Computed values

ScVO3 (No. 73) (element: O) was studied in r²SCAN+U, where its energy of a vacancy of O in a face equals 5.33 eV.

Within SCAN, LiTaO2 (No. 194) is found to have a density of 9.73 g/cm³.

Within r²SCAN, Y2Ir3Ge5 (Ibam) is found to have a bulk modulus of 153 GPa.

An interstitial H atom (H_i) in Li3TcN3 (No. 14) was studied in r²SCAN, against HSE06's band edges, where its defect's donor level, below the conduction-band bottom equals 0.92 eV and its defect's deepest level, from the nearer band edge equals 0.92 eV.

Ca7BeZr12O32 (No. 8) was studied in r²SCAN, where its shear modulus equals 42 GPa and its Young's modulus equals 112 GPa.

Within GGA-PBEsol, Ba15CuHf16O48 (No. 107) is found to have a density of 8.30 g/cm³ and an energy above competing phases of 20 meV/atom.

Ba5Pa3Te12 (P-62m) was studied in r²SCAN (remark: the magnetic order is undecided), where its magnetic moment equals 0.1 μB per atom.

Interstitial H in ZrNb5C6 (C2/m) was studied in r²SCAN, where its change of the cell's net moment with one H atom added equals 0.00 μB and its binding energy of one added H atom equals -1.584 eV.